Calculated properties

[r2SCAN meta-GGA] Sc3Rh4P4 in Immm: plasma frequency = 3.08 eV, rms Fermi velocity = 3.67 ×10⁵ m/s, resistivity times mean free path = 21.0 ×10⁻¹⁶ Ω m², lowest plasma frequency = 1.96 eV, highest plasma frequency = 3.65 eV, resistivity times mean free path along best axis = 15.7 ×10⁻¹⁶ Ω m²
[r2SCAN meta-GGA] tetragonal Pd₆CuZn₂ in P4₂/mnm: plasma frequency = 4.19 eV, rms Fermi velocity = 7.15 ×10⁵ m/s, resistivity times mean free path = 20.5 ×10⁻¹⁶ Ω m², lowest plasma frequency = 2.96 eV, highest plasma frequency = 4.69 eV, resistivity times mean free path along best axis = 16.5 ×10⁻¹⁶ Ω m²
[r2SCAN meta-GGA] orthorhombic CaLaCuSi₃ in Fmmm: plasma frequency = 3.16 eV, rms Fermi velocity = 4.49 ×10⁵ m/s, resistivity times mean free path = 23.5 ×10⁻¹⁶ Ω m², lowest plasma frequency = 2.30 eV, highest plasma frequency = 3.76 eV, resistivity times mean free path along best axis = 16.8 ×10⁻¹⁶ Ω m²
[r2SCAN meta-GGA] orthorhombic YIrAl₂ in Cmcm: plasma frequency = 4.10 eV, rms Fermi velocity = 4.49 ×10⁵ m/s, resistivity times mean free path = 14.0 ×10⁻¹⁶ Ω m², lowest plasma frequency = 3.42 eV, highest plasma frequency = 4.66 eV, resistivity times mean free path along best axis = 11.4 ×10⁻¹⁶ Ω m²
[r2SCAN meta-GGA] hexagonal Ca₃CuGa₃Sn₂ in P-62m: plasma frequency = 3.39 eV, rms Fermi velocity = 6.55 ×10⁵ m/s, resistivity times mean free path = 29.9 ×10⁻¹⁶ Ω m², lowest plasma frequency = 3.22 eV, highest plasma frequency = 3.70 eV, resistivity times mean free path along best axis = 22.9 ×10⁻¹⁶ Ω m²
[r2SCAN meta-GGA] Mg2Zn3Sn in P63/mmc: plasma frequency = 5.99 eV, rms Fermi velocity = 9.55 ×10⁵ m/s, resistivity times mean free path = 14.2 ×10⁻¹⁶ Ω m², lowest plasma frequency = 4.73 eV, highest plasma frequency = 7.94 eV, resistivity times mean free path along best axis = 8.60 ×10⁻¹⁶ Ω m²
[r2SCAN meta-GGA] hexagonal IrB₃ in P6₃/mmc: plasma frequency = 7.15 eV, rms Fermi velocity = 6.44 ×10⁵ m/s, resistivity times mean free path = 6.63 ×10⁻¹⁶ Ω m², lowest plasma frequency = 4.98 eV, highest plasma frequency = 10.19 eV, resistivity times mean free path along best axis = 3.47 ×10⁻¹⁶ Ω m²
[r2SCAN meta-GGA] orthorhombic Sc₃Mg₂Zr₃ in Immm: plasma frequency = 1.86 eV, rms Fermi velocity = 2.43 ×10⁵ m/s, resistivity times mean free path = 38.6 ×10⁻¹⁶ Ω m², lowest plasma frequency = 1.40 eV, highest plasma frequency = 2.18 eV, resistivity times mean free path along best axis = 29.2 ×10⁻¹⁶ Ω m²
[r2SCAN meta-GGA] tetragonal MgPd₉Te₂ in P4/mmm: plasma frequency = 2.87 eV, rms Fermi velocity = 2.70 ×10⁵ m/s, resistivity times mean free path = 18.7 ×10⁻¹⁶ Ω m², lowest plasma frequency = 1.66 eV, highest plasma frequency = 3.31 eV, resistivity times mean free path along best axis = 14.1 ×10⁻¹⁶ Ω m²
[r2SCAN meta-GGA] orthorhombic MgPdRh₂O₆ in Cmmm: plasma frequency = 1.72 eV, rms Fermi velocity = 1.79 ×10⁵ m/s, resistivity times mean free path = 33.9 ×10⁻¹⁶ Ω m², lowest plasma frequency = 1.14 eV, highest plasma frequency = 2.31 eV, resistivity times mean free path along best axis = 22.4 ×10⁻¹⁶ Ω m²
[r2SCAN meta-GGA] rhombohedral Ti₆BiN in R-3m: plasma frequency = 2.56 eV, rms Fermi velocity = 2.45 ×10⁵ m/s, resistivity times mean free path = 20.1 ×10⁻¹⁶ Ω m², lowest plasma frequency = 2.26 eV, highest plasma frequency = 3.08 eV, resistivity times mean free path along best axis = 13.7 ×10⁻¹⁶ Ω m²
[r2SCAN meta-GGA] tetragonal RuAuZn in P4/nmm: plasma frequency = 5.28 eV, rms Fermi velocity = 6.03 ×10⁵ m/s, resistivity times mean free path = 11.7 ×10⁻¹⁶ Ω m², lowest plasma frequency = 3.05 eV, highest plasma frequency = 6.10 eV, resistivity times mean free path along best axis = 8.78 ×10⁻¹⁶ Ω m²